r2SCAN predicts that C15 CaAl$_2$ has an interband ε2 (0.5 eV) of 53, an interband ε2 (0.75 eV) of 35, an interband ε2 (1 eV) of 30, an interband ε2 (1.25 eV) of 19, an interband ε2 (1.5 eV) of 15 and an interband ε2 (2 eV) of 13.
r2SCAN predicts that TaMoIrPt (Pmmm) has an interband ε2 (0.5 eV) of 39, an interband ε2 (0.75 eV) of 28, an interband ε2 (1 eV) of 26, an interband ε2 (1.25 eV) of 24, an interband ε2 (1.5 eV) of 29 and an interband ε2 (2 eV) of 32.
r2SCAN predicts that Nb$_2$VGe$_2$ (P4/mbm) has an interband ε2 (0.5 eV) of 63, an interband ε2 (0.75 eV) of 58, an interband ε2 (1 eV) of 44, an interband ε2 (1.25 eV) of 34, an interband ε2 (1.5 eV) of 27 and an interband ε2 (2 eV) of 20.
r2SCAN gives Ba$_2$MgGa$_4$Sn$_3$ (P$\bar{4}$m2) an interband ε2 (3 eV) of 17 and an interband ε2 (5 eV) of 4.9.
r2SCAN gives TaNb14Ga (P4/mmm) an interband ε2 (3 eV) of 18 and an interband ε2 (5 eV) of 18.
r2SCAN predicts that La$_2$IrPd$_3$Ge$_4$ (P4mm) has an interband ε2 (3 eV) of 8.4 and an interband ε2 (5 eV) of 8.2.
r2SCAN predicts that CaPt2Al3 (C2/m) has an interband ε2 (3 eV) of 6.0 and an interband ε2 (5 eV) of 6.6.
r²SCAN+rVV10 gives LaSnSb (Cmcm) an interband ε2 (3 eV) of 12 and an interband ε2 (5 eV) of 6.9.
r²SCAN+rVV10 predicts that La$_6$Ge$_2$SbSe$_3$ (C2/m) has an interband ε2 (3 eV) of 8.2 and an interband ε2 (5 eV) of 8.1.
r2SCAN predicts that Hf$_2$NbCo (P4/mmm) has an interband ε2 (0.5 eV) of 52, an interband ε2 (0.75 eV) of 53, an interband ε2 (1 eV) of 43, an interband ε2 (1.25 eV) of 35, an interband ε2 (1.5 eV) of 32 and an interband ε2 (2 eV) of 23.
r2SCAN gives Ni4Pd5Cu (P4/mmm) an interband ε2 (3 eV) of 10 and an interband ε2 (5 eV) of 4.9.
r2SCAN predicts that PbGaTeO$_6$ (P$\bar{3}$1c) has an interband ε2 (3 eV) of 2.6 and an interband ε2 (5 eV) of 0.81.
r2SCAN gives Y5Ge4 (Cmce) an interband ε2 (0.5 eV) of 21, an interband ε2 (0.75 eV) of 23, an interband ε2 (1 eV) of 26, an interband ε2 (1.25 eV) of 22, an interband ε2 (1.5 eV) of 18 and an interband ε2 (2 eV) of 14.
r2SCAN gives Pd5AgGe (P4/mmm) an interband ε2 (0.5 eV) of 41, an interband ε2 (0.75 eV) of 41, an interband ε2 (1 eV) of 33, an interband ε2 (1.25 eV) of 29, an interband ε2 (1.5 eV) of 25 and an interband ε2 (2 eV) of 17.
r²SCAN+rVV10 predicts that SrAuSb (P-6m2) has an interband ε2 (3 eV) of 9.3 and an interband ε2 (5 eV) of 6.3.
r2SCAN gives AgMgSe$_2$ (P4/mmm) an interband ε2 (3 eV) of 0.23 and an interband ε2 (5 eV) of 8.3.
r2SCAN gives MgNiZn3 (P1) an interband ε2 (3 eV) of 16 and an interband ε2 (5 eV) of 5.3.
r2SCAN gives PdAu$_3$Zn$_4$ (Pmma) an interband ε2 (3 eV) of 9.5 and an interband ε2 (5 eV) of 4.9.
r2SCAN predicts that TiNb$_3$Ga$_2$C$_2$ (P3m1) has an interband ε2 (3 eV) of 18 and an interband ε2 (5 eV) of 15.
r2SCAN gives TiIrP (P2$_1$/m) an interband ε2 (0.5 eV) of 42, an interband ε2 (0.75 eV) of 25, an interband ε2 (1 eV) of 24, an interband ε2 (1.25 eV) of 27, an interband ε2 (1.5 eV) of 31 and an interband ε2 (2 eV) of 26.
r²SCAN+rVV10 predicts that In3GaBi (P21/m) has an interband ε2 (0.5 eV) of 133, an interband ε2 (0.75 eV) of 103, an interband ε2 (1 eV) of 84, an interband ε2 (1.25 eV) of 73, an interband ε2 (1.5 eV) of 56 and an interband ε2 (2 eV) of 36.
r2SCAN predicts that Mg2Ir2P (P4/mbm) has an interband ε2 (0.5 eV) of 66, an interband ε2 (0.75 eV) of 25, an interband ε2 (1 eV) of 16, an interband ε2 (1.25 eV) of 13, an interband ε2 (1.5 eV) of 9.2 and an interband ε2 (2 eV) of 8.6.
r2SCAN predicts that TiNbFe$_2$ (P4/mmm) has an interband ε2 (3 eV) of 22 and an interband ε2 (5 eV) of 11.
r2SCAN gives UPS (P4/nmm) an interband ε2 (3 eV) of 8.6 and an interband ε2 (5 eV) of 10.
r2SCAN gives Zr$_5$Sb$_3$O (P6$_3$/mcm) an interband ε2 (3 eV) of 12 and an interband ε2 (5 eV) of 11.
r2SCAN gives Nb$_5$Ru$_6$In (P2/m) an interband ε2 (3 eV) of 30 and an interband ε2 (5 eV) of 15.
r2SCAN gives Ca$_2$Ir$_2$In$_3$Al (Cm) an interband ε2 (3 eV) of 13 and an interband ε2 (5 eV) of 5.3.
r2SCAN gives Zr$_2$Ni$_2$Ge (C2/c) an interband ε2 (0.5 eV) of 85, an interband ε2 (0.75 eV) of 55, an interband ε2 (1 eV) of 41, an interband ε2 (1.25 eV) of 32, an interband ε2 (1.5 eV) of 28 and an interband ε2 (2 eV) of 17.
r2SCAN gives Pt$_2$Ga (P6$_3$/mmc) an interband ε2 (3 eV) of 10 and an interband ε2 (5 eV) of 7.5.
r²SCAN+rVV10 gives Mg$_2$In$_2$Bi (P4/mbm) an interband ε2 (0.5 eV) of 190, an interband ε2 (0.75 eV) of 112, an interband ε2 (1 eV) of 72, an interband ε2 (1.25 eV) of 43, an interband ε2 (1.5 eV) of 31 and an interband ε2 (2 eV) of 14.
r2SCAN predicts that δ-NiIn (Pm-3m) has an interband ε2 (0.5 eV) of 0.34, an interband ε2 (0.75 eV) of 0.42, an interband ε2 (1 eV) of 2.2, an interband ε2 (1.25 eV) of 4.4, an interband ε2 (1.5 eV) of 6.6 and an interband ε2 (2 eV) of 14.
r2SCAN gives K$_2$Ag$_2$Au (Immm) an interband ε2 (0.5 eV) of 14, an interband ε2 (0.75 eV) of 5.2, an interband ε2 (1 eV) of 4.0, an interband ε2 (1.25 eV) of 18, an interband ε2 (1.5 eV) of 20 and an interband ε2 (2 eV) of 6.2.